Computed values

initially clean Cu(111) after adsorption of 4.6 N atoms per nm², reaction NH3(g) → N(surface) + 3/2 H2(g), 0.66 nm² cell / RPBE//r2SCAN+rVV10 (remark: r2SCAN+rVV10 missed its lab check; a rebuilt layer, which a real surface needn't reach) / average reaction energy from zero to this coverage 2.44 eV
Si(110), H-capped at every top Si atom, with Br in place of 2.4 H per nm², reaction H(surface) + HBr(g) → Br(surface) + H2(g), 1.25 nm² cell / r2SCAN+rVV10 (remark: this method missed its lab check on metals) / average reaction energy from zero to this coverage -0.89 eV / interval-averaged reaction energy (coverage from 0.8/nm² to the current coverage) -0.88 eV
initially clean Al(111) after adsorption of 7.3 S atoms per nm², reaction S(g) → S(surface), 0.83 nm² cell / RPBE//r2SCAN+rVV10 (remark: r2SCAN+rVV10 missed its lab check; a rebuilt layer, which a real surface needn't reach) / average reaction energy from zero to this coverage -4.38 eV
initially clean Ir(100) after adsorption of 13.6 H atoms per nm², reaction 1/2 H2(g) → H(surface), 1.18 nm² cell / r2SCAN+rVV10 (remark: this method missed its lab check) / average reaction energy from zero to this coverage -0.82 eV / interval-averaged reaction energy (coverage from 10.2/nm² to the current coverage) -0.84 eV
rearranged OH-bearing amorphous Al2O3 slab with 0.9 Br atoms per nm² in place of OH, reaction OH(surface) + 1/2 Br2(g) → Br(surface) + 1/2 O2(g) + 1/2 H2(g), 1.11 nm² cell / r2SCAN+rVV10 (remark: not checked against measurements; one patch of a glass that a learned potential made) / average reaction energy from zero to this coverage 1.58 eV
HF-adsorbed β-Ga2O3(010) (rearranged, initially clean, 5.1 molecules/nm²), reaction HF(g) → HF(surface, split or whole), 1.37 nm² cell / RPBE//r2SCAN+rVV10 (remark: not checked against measurements; a rebuilt layer, which a real surface needn't reach) / average reaction energy from zero to this coverage -1.24 eV / interval-averaged reaction energy (coverage from 2.9/nm² to the current coverage) -0.95 eV
originally pristine β-phase Si3N4(10-10) surface that has adsorbed 0.8 HCl per square nanometer, reaction HCl(g) → HCl(surface, split or whole), 1.32 nm² cell / r2SCAN+rVV10 (remark: not checked against measurements; a rebuilt layer, which a real surface needn't reach) / average reaction energy from zero to this coverage -4.25 eV
hydroxylated wurtzite ZnO(0001) carrying 5.6 μ-OH per nm², after 5.5 HF per nm² were adsorbed, reaction HF(g) → HF(surface, split or whole), 1.08 nm² cell / rev-vdW-DF2//r2SCAN+rVV10 (remark: not checked against measurements; a rebuilt layer, which a real surface needn't reach; the polar slab has an unscreened field) / average reaction energy from zero to this coverage -1.49 eV / interval-averaged reaction energy (coverage from 3.7/nm² to the current coverage) -1.38 eV